Calculated properties

We ran DFT (PBE) on Sr5Al9 (R-3m) and found that its density of states N(E) averaged over approximately E$_{F}$ ± 0.4 eV is 0.457 states/eV per atom.

When C7 Ta6 Zr1 (R$\bar{3}$m, No. 166) is calculated with DFT (PBE), the density of states N(E) averaged over approximately E$_{F}$ ± 0.4 eV is 0.291 states/eV per atom.